Relaxed structures from a DFT study of these cases:
- rutile TiO2 with 1 Lu for Ti and 1 interstitial H in 16 formula units; lowest arrangement found, stress-free
- anatase TiO2 with 1 Lu for Ti and 1 interstitial H in 16 formula units; lowest arrangement found, stress-free

They can include metastable forms, forms that only their symmetry keeps from distorting, and reference structures, such as a clean host or a free molecule. Many lattices were held, and may come from another functional. Learned potentials proposed many of the starting structures, and made any amorphous part.

A crystal, started in the rutile structure (1 H, 1 Lu, 32 O and 15 Ti atoms), loosely relaxed in PBEsol with the lattice free:
49
Lattice="4.5574 4.6135 5.9514 4.5458 4.6217 -5.9489 -4.6402 4.7048 -5.9579" pbc="T T T"
O 0.874 8.455 -10.415
O -1.449 7.892 -8.965
Ti -2.353 6.953 -7.507
Ti 2.16 7.126 -7.436
O 0.849 8.418 -7.435
Ti 2.292 11.436 -7.384
O -1.416 7.914 -6.138
Ti 4.501 4.673 -5.99
O 1.336 6.096 -5.953
Ti -0.135 4.659 -5.918
O 3.136 7.864 -5.942
O 3.118 12.487 -5.918
O 0.904 3.746 -4.47
O -0.874 5.475 -4.451
O 3.675 5.541 -4.465
Ti 2.123 7.014 -4.502
O 0.801 8.371 -4.461
O 5.35 8.488 -4.451
O 3.558 10.198 -4.495
Ti 4.357 9.364 -3.08
O -1.385 3.213 -2.987
Ti 0.043 4.586 -2.994
Ti 4.48 4.68 -2.992
O 1.359 6.067 -2.978
O 3.147 7.876 -2.966
O 5.852 10.746 -2.978
O 5.876 5.988 -2.773
O -1.377 7.879 -2.785
O 0.898 3.748 -1.488
O -0.92 5.5 -1.494
O 3.616 5.507 -1.49
Ti 2.169 7.055 -1.505
O 0.868 8.396 -1.479
O 5.607 8.483 -1.485
H 6.395 9.09 -1.52
O 3.598 10.152 -1.478
O 1.32 1.374 -0.185
Ti 0.031 4.622 -0.028
Ti 4.433 4.641 -0.026
O 5.909 6.026 0.037
O 1.334 6.098 0.001
O 3.195 7.832 -0.019
Lu 2.253 2.312 1.503
O 3.59 5.44 1.497
Ti 2.117 7.02 1.515
Ti 6.795 6.959 1.467
O 5.916 6.016 2.948
Ti 4.48 4.604 2.955
O 3.57 5.45 4.466

A crystal, started in the rutile structure (1 H, 1 Lu, 32 O and 15 Ti atoms), loosely relaxed in PBEsol with the lattice free:
49
Lattice="4.6589 4.5928 5.9475 4.6525 4.5851 -5.9365 -4.6623 4.5886 -5.9415" pbc="T T T"
O 0.884 8.233 -10.383
Ti -0.057 9.1 -8.959
O -1.459 7.727 -8.915
Ti 2.246 11.37 -7.475
Ti 2.453 6.865 -7.442
O 0.831 8.167 -7.42
O -0.791 5.673 -7.294
H -0.176 6.452 -7.217
O -3.2 5.881 -5.979
Ti -0.015 9.135 -6
O 1.436 5.912 -5.935
O 3.185 7.759 -5.92
O 1.433 10.468 -5.927
O 3.224 12.336 -5.911
O 5.574 8.142 -4.674
Ti -2.325 6.849 -4.567
O 3.737 10.068 -4.576
O 3.746 5.442 -4.45
Ti 2.276 6.779 -4.506
Ti 2.396 11.369 -4.492
O 0.88 3.603 -4.397
O -0.899 5.459 -4.428
O 0.839 8.189 -4.439
O -1.425 3.199 -2.964
Ti -0.051 4.631 -2.962
O 1.405 5.889 -2.96
O 6.036 5.951 -2.956
O 3.099 7.687 -2.955
Lu 4.724 9.032 -2.963
Ti -0.055 9.066 -3.037
O 1.459 10.463 -2.96
O 6.188 10.59 -2.964
Ti 2.133 2.265 -1.547
O 0.86 3.63 -1.51
O 3.744 5.448 -1.474
O -0.912 5.477 -1.5
Ti 2.313 6.843 -1.518
O 0.835 8.188 -1.491
O 5.6 8.141 -1.262
O 3.21 3.177 0.006
Ti 0.013 4.584 -0.019
O 1.429 5.939 0.028
O 3.2 7.796 -0.03
Ti -0.036 9.064 -0.035
Ti 4.699 8.995 0.141
O 3.776 5.48 1.493
Ti 2.32 6.823 1.494
O 3.147 3.196 2.966
O 3.784 5.474 4.472

A crystal, started in the rutile structure (LuTi15HO32), loosely relaxed in PBEsol with the lattice free:
{"group": "Cm", "cell": {"a": 12.977, "b": 11.898, "c": 9.191, "beta": 134.11}, "sites": [["H", "2a", 0.1443, 0, 0.2257], ["Lu", "2a", 0.3811, 0.5, 0.5073], ["O", "2a", 0.0332, 0.5, 0.8102], ["O", "2a", 0.0344, 0, 0.3099], ["O", "2a", 0.0376, 0.5, 0.3089], ["O", "2a", 0.0442, 0, 0.83], ["O", "2a", 0.2131, 0, 0.2109], ["O", "2a", 0.2148, 0.5, 0.1836], ["O", "2a", 0.2178, 0, 0.699], ["O", "2a", 0.225, 0.5, 0.6955], ["O", "4b", 0.0322, 0.2499, 0.3063], ["O", "4b", 0.0326, 0.2511, 0.81], ["O", "4b", 0.2205, 0.2501, 0.1953], ["O", "4b", 0.2246, 0.2501, 0.701], ["O", "4b", 0.2788, 0.3597, 0.5085], ["O", "4b", 0.2793, 0.3751, 0.0037], ["O", "4b", 0.283, 0.1238, 0.0126], ["O", "4b", 0.2844, 0.1221, 0.512], ["O", "4b", 0.4705, 0.1243, 0.996], ["O", "4b", 0.4714, 0.3755, 0.9981], ["O", "4b", 0.4733, 0.1216, 0.4971], ["O", "4b", 0.478, 0.3587, 0.4988], ["Ti", "2a", 0.3595, 0.5, 0.9767], ["Ti", "2a", 0.3655, 0, 0.9852], ["Ti", "2a", 0.3943, 0, 0.5273], ["Ti", "4b", 0.1192, 0.1261, 0.4928], ["Ti", "4b", 0.1227, 0.3732, 0.4865], ["Ti", "4b", 0.1229, 0.1319, 0.9885], ["Ti", "4b", 0.1265, 0.3755, 0.007], ["Ti", "4b", 0.369, 0.2435, 0.4904], ["Ti", "4b", 0.3705, 0.2528, 0.9846]]}

A crystal, started in the rutile structure (1 H, 1 Lu, 32 O and 15 Ti atoms), loosely relaxed in PBEsol with the lattice free:
49
Lattice="4.6646 4.5838 5.9466 4.6633 4.5899 -5.9502 -4.6629 4.5881 -5.9512" pbc="T T T"
O 0.903 8.24 -10.395
Ti 0.039 9.132 -8.931
O 1.463 10.539 -8.923
O 0.917 8.184 -7.49
Ti 2.38 7.006 -7.375
Ti 2.332 11.455 -7.4
Ti 4.602 4.688 -6.018
O 1.445 5.955 -5.994
O 3.229 7.809 -5.969
O 1.473 10.536 -5.969
O 0.885 3.663 -4.479
O -0.918 5.525 -4.455
O 3.784 5.493 -4.46
Ti 2.32 6.804 -4.52
O 5.518 8.235 -4.463
O 0.895 8.253 -4.467
O 3.766 10.108 -4.463
O 1.391 5.898 -3.182
O 3.216 7.81 -3.14
O 3.22 3.207 -2.981
Ti -0.058 4.668 -3.014
Ti 0.112 9.197 -3.01
Ti 4.451 9.15 -3.02
H 6.833 9.562 -2.953
O 6.228 10.355 -2.95
O 1.441 10.572 -2.978
O -1.426 3.217 -2.949
O 0.931 3.733 -1.482
O 3.885 5.407 -1.49
O -0.841 5.558 -1.504
Lu 2.298 6.816 -1.493
O 5.491 8.217 -1.484
O 0.795 8.324 -1.493
O 3.747 10.065 -1.496
Ti 2.3 2.363 -1.431
Ti 4.708 9.159 -0.074
O 1.422 1.401 -0.015
O 3.229 3.199 -0.002
Ti 0.101 4.619 0.038
Ti 4.646 4.616 0.037
O 7.86 7.819 -0.008
O 3.266 7.839 0.141
O 1.416 5.918 0.21
Ti 2.324 2.302 1.544
O 3.813 5.497 1.467
Ti 2.356 7.019 1.485
Ti 6.962 6.973 1.502
O 3.138 3.295 2.966
O 3.772 5.538 4.453

A crystal, started in the rutile structure (1 H, 1 Lu, 32 O and 15 Ti atoms), relaxed in PBEsol with the lattice free:
49
Lattice="4.5519 4.6286 5.9445 4.5544 4.6283 -5.9461 -4.6183 4.6949 -5.9443" pbc="T T T"
O 0.816 8.42 -10.386
O -1.47 7.826 -8.884
Ti -0.072 9.259 -8.824
Ti 2.194 6.974 -7.351
O 0.833 8.385 -7.41
Ti -0.211 4.725 -5.943
O 1.263 6.092 -5.945
O -1.482 7.849 -5.924
O 3.121 7.859 -5.946
O 3.057 12.486 -5.912
Ti 4.484 4.642 -5.826
Ti 2.146 7.067 -4.466
O 1.008 3.849 -4.44
H 1.791 4.465 -4.419
O 3.516 5.443 -4.429
O -1.034 5.562 -4.425
O 0.799 8.432 -4.427
O 5.419 8.372 -4.431
O 3.554 10.152 -4.427
Ti 2.2 11.418 -4.421
O 1.223 6.064 -3.114
O 3.175 7.887 -3.129
O -1.412 3.242 -2.92
Ti -0.171 4.78 -2.88
O 5.872 6.033 -2.943
Ti 4.508 9.243 -2.924
O 5.84 10.7 -2.92
Ti 2.19 2.403 -1.477
O 0.872 3.813 -1.462
O 3.655 5.405 -1.454
O 5.356 8.364 -1.453
O 0.716 8.51 -1.453
O 3.51 10.124 -1.478
O -0.967 5.589 -1.432
Lu 2.214 6.987 -1.447
Ti 6.758 7.021 -1.412
O 1.288 1.444 0.032
O 5.876 6.036 0.024
Ti 4.452 4.595 0.087
Ti 0.012 4.666 0.057
O 1.249 6.045 0.211
O 3.209 7.892 0.235
Ti 2.158 2.266 1.534
O 3.574 5.502 1.502
Ti 2.219 6.97 1.613
O 3.101 3.192 3.011
O 5.841 6.071 3.004
Ti 4.432 4.63 3.102
O 3.538 5.533 4.493

A crystal, started in the rutile structure (1 H, 1 Lu, 32 O and 15 Ti atoms), relaxed in r2SCAN+rVV10 with the lattice free:
49
Lattice="4.5477 4.6212 5.9628 4.549 4.6216 -5.9642 -4.6112 4.6854 -5.9631" pbc="T T T"
O 0.817 8.408 -10.414
O -1.465 7.815 -8.91
Ti -0.076 9.257 -8.881
Ti 2.185 6.966 -7.382
O 0.836 8.374 -7.425
Ti -0.207 4.721 -5.966
O 1.263 6.079 -5.956
O 3.121 7.845 -5.958
Ti 4.48 4.634 -5.868
O -1.475 7.834 -5.938
O 3.053 12.469 -5.926
Ti 2.149 7.054 -4.478
O 0.996 3.834 -4.448
H 1.765 4.44 -4.426
O 3.528 5.445 -4.43
O -1.034 5.552 -4.437
O 0.804 8.418 -4.433
O 5.416 8.36 -4.439
O 3.551 10.135 -4.437
Ti 2.206 11.401 -4.441
O 1.221 6.049 -3.121
O 3.172 7.875 -3.127
O -1.409 3.234 -2.925
Ti -0.173 4.77 -2.891
O 5.868 6.028 -2.946
Ti 4.505 9.224 -2.941
O 5.833 10.686 -2.923
Ti 2.194 2.389 -1.488
O 0.874 3.808 -1.463
O 3.652 5.396 -1.455
Lu 2.207 6.971 -1.45
O 5.349 8.352 -1.453
O 0.718 8.5 -1.455
O 3.503 10.111 -1.477
O -0.965 5.58 -1.435
Ti 6.749 7.007 -1.422
O 1.286 1.445 0.036
O 5.87 6.025 0.029
Ti 0.009 4.647 0.051
Ti 4.46 4.581 0.061
O 1.246 6.033 0.214
O 3.205 7.878 0.233
Ti 2.166 2.265 1.531
O 3.571 5.492 1.512
Ti 2.223 6.951 1.607
O 3.101 3.189 3.026
O 5.835 6.065 3.014
Ti 4.427 4.627 3.092
O 3.535 5.524 4.511

A crystal, started in the rutile structure (1 H, 1 Lu, 32 O and 15 Ti atoms), relaxed in LDA with the lattice free:
49
Lattice="4.5004 4.5981 5.8994 4.5023 4.5989 -5.9014 -4.5574 4.6567 -5.9" pbc="T T T"
O 0.819 8.371 -10.305
O -1.434 7.756 -8.816
Ti -0.081 9.198 -8.796
Ti 2.177 6.933 -7.311
O 0.834 8.337 -7.342
Ti -0.181 4.694 -5.901
O 1.239 6.058 -5.894
O -1.448 7.776 -5.872
O 3.105 7.8 -5.893
O 3.036 12.389 -5.862
Ti 4.426 4.603 -5.828
O 1.025 3.842 -4.396
H 1.825 4.451 -4.378
O 3.441 5.388 -4.382
O -1.028 5.51 -4.388
Ti 2.135 7.008 -4.434
O 5.376 8.327 -4.393
O 0.802 8.379 -4.381
O 3.51 10.075 -4.39
Ti 2.181 11.35 -4.392
O 1.198 6.038 -3.077
O 3.159 7.823 -3.106
O -1.382 3.212 -2.887
Ti -0.152 4.741 -2.86
O 5.787 6.002 -2.913
Ti 4.465 9.183 -2.911
O 5.763 10.64 -2.888
Ti 2.169 2.361 -1.465
O 0.875 3.791 -1.45
O 3.456 10.048 -1.463
O 3.593 5.357 -1.442
O -0.967 5.541 -1.414
Lu 2.202 6.952 -1.431
Ti 6.679 6.954 -1.411
O 5.306 8.316 -1.433
O 0.719 8.459 -1.437
O 1.252 1.441 0.034
Ti 0.01 4.626 0.049
Ti 4.414 4.553 0.049
O 5.789 6.002 0.027
O 1.229 6.017 0.211
O 3.196 7.828 0.247
Ti 2.146 2.249 1.516
O 3.52 5.455 1.499
Ti 2.196 6.921 1.59
O 3.074 3.16 2.991
Ti 4.377 4.6 3.033
O 5.756 6.04 2.984
O 3.484 5.486 4.464
